Simulation summary

Compound  Space group  Method  Result  observed
CaFe2Cl6  C2/m  r2SCAN+U+rVV10  mh* (∥ a) 3.0 m₀; hole effective mass along the b axis 12 m₀  -
YPt2Ga3  P6/mmm  r²SCAN  spectral width of the indefinite-permittivity range 0.00 eV; average interband ε₂ between 800 and 2500 nm 29  -
Ag2 Cr1 O4  Pnma, orthorhombic  r²SCAN  convex hull distance ΔE_hull 0.0 meV atom⁻¹; E_coh per atom 4.11 eV atom⁻¹; D_calc 5.74 g cm⁻³  density 5.6 g/cm³
In1 Ru4 Zr3  R-3m, rhombohedral  r²SCAN  average QTAIM charge of Zr 1.57 e; average QTAIM charge of Ru -1.26 e; average QTAIM charge of In 0.31 e  -
Mo7 V5  C2/m, monoclinic  r²SCAN  stiffness matrix element C44 60.7 GPa; stiffness matrix element C55 137 GPa; stiffness matrix element C66 74.1 GPa; stiffness matrix element C15 -1.0 GPa; stiffness matrix element C25 3.7 GPa; stiffness matrix element C35 -1.1 GPa  -
Ba1 Cu2 Ge1 S4  P3121, trigonal  r2SCAN shifted to the HSE06 gap  refractive index extrapolated to infinite wavelength 2.52; electronic part of the relative permittivity (εel) 6.35; RI at 589 nm 2.74; static electronic birefringence 0.007; birefringence at a wavelength of 589 nm 0.030; photon energy at which the direct absorption coefficient reaches 1 μm⁻¹ 2.43 eV  -
La2Mg2Co  P4/mmm  r²SCAN  spectral width of the indefinite-permittivity range 0.00 eV; average interband ε₂ between 800 and 2500 nm 41  -
Mg1 N1 Sn1 Y2  P4/mmm, tetragonal  r²SCAN  reflectance at 450 nm 43 %; reflectance at 550 nm 42 %; reflectance at 633 nm 37 %; reflectance at 650 nm 36 %  -
Cl8 Mn3 Na2  R-3m, rhombohedral  r2SCAN+U  average QTAIM charge of Na 0.89 e; average QTAIM charge of Mn 1.46 e; average QTAIM charge of Cl -0.77 e  -
C14H11BrClNO  P-1, triclinic  r2SCAN+rVV10  EFG tensor eigenvalue Vzz for O 13.3 ×10²¹ V/m²; quadrupole asymmetry parameter for oxygen 0.32; O quadrupolar coupling magnitude 8.23 MHz; highest ν_NQR(O) 2.42 MHz; EFG tensor eigenvalue Vzz for N -7.76 ×10²¹ V/m²; quadrupole asymmetry parameter for nitrogen 0.05  -
Dy2 Si4 Ti3  P41212, tetragonal  r²SCAN  ε″ (interband, 0.5 eV) 67; ε″ (interband, 0.75 eV) 42; ε″ (interband, 1 eV) 25; ε″ (interband, 1.25 eV) 18; ε″ (interband, 1.5 eV) 19; ε″ (interband, 2 eV) 17  -
C10H10F6O  P-1, triclinic  r2SCAN+rVV10  energy separation between the two highest valence bands 0.11 eV  -
Al1 H4 K1 O14 P4  P-1, triclinic  r2SCAN+rVV10 shifted to the HSE06 gap  refractive index extrapolated to infinite wavelength 1.56; electronic part of the relative permittivity (εel) 2.42; RI at 589 nm 1.56; static electronic birefringence 0.039; birefringence at a wavelength of 589 nm 0.040; Abbe number 94  -
ordered ScSn0.5Ge0.5  P21/m, monoclinic  r²SCAN  real relative permittivity (n² − k²) at 633 nm 8.1; imaginary part of the relative permittivity at 633 nm 16  -
CaSbO2I  P21/m  r²SCAN  energy separation between the two highest valence bands 0.42 eV  -
YRhGe  Cmcm  r²SCAN  unscreened intraband plasma energy 3.49 eV; smallest principal value of unscreened ħω_p 2.52 eV; lowest plasmon frequency 16.63 eV; fraction of incident sunlight absorbed by an opaque specimen 46 %; T_vis of a 10 nm film 20 %; spectral width of the indefinite-permittivity range 0.00 eV  -